Computed values

monoclinic CuSi2P3 (space group Cc), Al_Si, at (0.01, 0.25, 0.5), Wyckoff 4a | r2SCAN with HSE06 band edges | charge-state transition level (−1/0) referenced to the VBM: 0.05 eV | charge-state transition level (−1/0) under the CBM: 0.93 eV
tetragonal Ag2AlBS4 (110) surface (space group I-4), top layer S, then AgB, from the bulk band edges | HSE06 | ionisation energy: 6.54 eV
monoclinic CsAgHfTe3 (space group P2_1/m), v_Ag, at the chemical potential limit most favorable to the defect | r2SCAN+rVV10 with HSE06 band edges | energy of defect formation with the Fermi level at the gap centre: 0.17 eV
germanium (Ge), Zn_i diffusion, doubly positive | r2SCAN | migration barrier in all three dimensions: 0.18 eV
YSc3(BO3)4 (space group R32), (01-12) surface, ending in half a plane of O over ScBO (out of YScB2O2), half a plane of O and O, from the bulk band edges | HSE06 | electron affinity (EA): 1.21 eV
monoclinic TlAlBr4 (001) surface (space group P2/c), top layer a half-occupied layer of Tl, then Br, from the bulk band edges | HSE06 | ionisation energy: 6.89 eV
zinc monoselenide (ZnSe), Ru_Zn | HSE06 | charge-state transition level (+1/+2) referenced to the VBM: 0.36 eV | charge-state transition level (+1/+2) under the CBM: 2.06 eV | charge-state transition level (0/+1) referenced to the VBM: 1.00 eV | charge-state transition level (0/+1) under the CBM: 1.41 eV | charge-state transition level (−1/0) referenced to the VBM: 1.71 eV | charge-state transition level (−1/0) under the CBM: 0.70 eV
Bi3In5S12 (space group C2/m), interstitial H | r2SCAN with HSE06 band edges (remark: further charges may be stable) | charge-state transition level (−1/+1) referenced to the VBM: 2.08 eV | charge-state transition level (−1/+1) under the CBM: 0.01 eV
(Sc0.9In0.1)2Si2O7 (space group C2/m), statistically disordered mixed crystal | r2SCAN | V/N: 11.6 A^3/atom
orthorhombic BaSbO2F (space group Cmcm), v_F, at the chemical potential limit most favorable to the defect | r2SCAN with HSE06 band edges (remark: further charges may be stable) | energy of defect formation with the Fermi level at the gap centre: 0.67 eV
monoclinic Bi3InMo2O12 (space group C2/c), v_O, Wyckoff position 8f (0.1, 0.04, 0.72), at the chemical potential limit most favorable to the defect | r2SCAN with HSE06 band edges (remark: further charges may be stable) | energy of defect formation with the Fermi level at the gap centre: 0.04 eV
phenacite-type trigermanium tetranitride, C_N, lattice site 6h, frac. coords 0.33 0.3 0.25, host decomposition products as atomic reservoirs | r2SCAN with HSE06 band edges | charge-state 0 formation energy (EF at the VB maximum): 2.48 eV | charge-state -1 formation energy (EF at the VB maximum): 4.37 eV